At the r2SCAN+rVV10//rev-vdW-DF2 level, Ti(N(CH3)2)3Cp adsorbed on Si-terminated C54-TiSi2(111) precovered with 8.8 Si per nm² (1.82 nm² cell) (remark: the same calculation in rev-vdW-DF2 missed its lab check on clean surfaces; the search may have missed a lower arrangement of the layer) shows a formation energy relative to gas-phase Ti(N(CH₃)₂)3Cp of -1.63 eV and a shift in adsorption energy vs. the clean surface (positive if weaker) of -0.27 eV.
According to r2SCAN+rVV10, H-terminated 4H-SiC(0001) (one H per top Si) with 12.2 H per nm² replaced by I (periodic surface cell, 0.98 nm² in area) (remark: a rebuilt layer, which a real surface needn't reach; on the hexagonally stacked one of this polytype's two terraces) has a Q_Bader (mean, before modification) of surface C that ends up bonded to 1 added I of -2.89 e, an average Bader charge on surface C atoms with 1 added I, after surface modification of -2.25 e, a ⟨d(C–Si)⟩ of the intact back bonds before modification for surface C bonded to 1 of the added I atoms of 1.883 Å and a mean C–Si back-bond length after modification, intact back bonds of surface C bonded to 1 added I of 1.896 Å.
According to harmonic transition-state theory on optB88-vdW//rev-vdW-DF2, Co(PF₃)₄* dissociation into Co(PF₃)₃* and PF₃* on Co(0001) (remark: the same calculation in rev-vdW-DF2 missed its lab check on barriers; a bond is so stretched that an adsorbate may be little more than its pieces; a ligand is bound by another atom than usual) has a log10 of the site-normalized backward rate constant in s⁻¹ at unit coverages, 300 °C of -8.7.
At the transition-state theory with Eckart tunneling on CCSD(T)//ωB97X-D3(BJ) level, the gas-phase reaction BCl₂F + HF → BClF₂ + HCl (remark: the same calculation in ωB97M-V missed its lab check on rates) shows a common logarithm of the high-pressure limiting rate coefficient in cm³ molecule⁻¹ s⁻¹ at 100 °C of -21.9, a common logarithm of the high-pressure limiting rate coefficient in cm³ molecule⁻¹ s⁻¹ at 200 °C of -20.0, a common logarithm of the high-pressure limiting rate coefficient in cm³ molecule⁻¹ s⁻¹ at 300 °C of -18.7 and a common logarithm of the high-pressure limiting rate coefficient in cm³ molecule⁻¹ s⁻¹ at 400 °C of -17.8.
According to HSE06 on r2SCAN geometries, an In atom (bonded to 5 O; 2.86 Å from the defect) at an O vacancy holding one H (charge -1; as H on metal; the missing O was bonded to 2 In and 2 Zn; nearest metals In at 1.7 Å, Zn at 1.9 Å, In at 2.1 Å, Zn at 2.4 Å and Ga at 3.4 Å) in amorphous InGaZnO4 (cooled at 3 K/ps) (remark: such values missed their lab check, which had only other elements; a learned potential made the glass; it may ionize in a larger cell; metals trap two of the electrons, and in HSE06 such forms are almost never as stable as charge +1) has a ¹¹⁵In quadrupole coupling C_Q (eQV_zz/h) of -315 MHz.
According to RPBE on r2SCAN+rVV10 geometries, a shorted capacitor of monoclinic (P21/c) ZrO2 (001) between O-ended IrO2(100) electrodes (8 cation planes thick, clamped to the polar phase's lattice, twofold axis a along the polar phase's long axis, rutile IrO2 strained to fit the film, single domain) (remark: not checked against measurements; an electrode reconstructed) has a strength of the electric field in the film perpendicular to its plane of 0.0 MV/cm.
According to rev-vdW-DF2, an ordered monolayer of the phosphonic acid C12H27O3P (R-PO(OH)2 → RPO3H* + ½ H2, R = dodecyl) on clean rhenium (0001) surface (surface density 5.08 molecules per nm², 1 in each cell) (remark: this kind of calculation missed its lab check; such tilts were far too large) has a chain tilt with respect to the substrate normal of 32 degrees.
According to r2SCAN+rVV10, the etch step *WCl2 + *Cl → WCl3(g) (the W is an adatom, and takes Cl from the terrace) on W(110) with 0.9 Cl/nm² on the terrace (periodic surface cell, 1.13 nm² in area) (remark: not checked against measurements) has a reaction energy to the adsorbed products, before desorption of 0.99 eV.